Calculated properties

Within PBE+D3, the (11-20) surface of AgAuIn2O4 (P-6m2) (8.2 Å film) (remark: doubtful: it includes the strain energy of another functional's geometry) is found to have a surface energy of 1.28 J/m2.
Within r2SCAN, Cd substituting for In in InNa3O2 (Pmmm) (1 in 4) is found to have a substitution energy of 0.20 eV.
Within PBEsol, triclinic ordered Sn0.75Ge0.25S1.5Se0.5 (P1) is found to have a bulk modulus B of 14 GPa.
An isolated sheet of Mo2WTe6 was studied in PBEsol, where its VBM depth below vacuum equals 4.88 eV.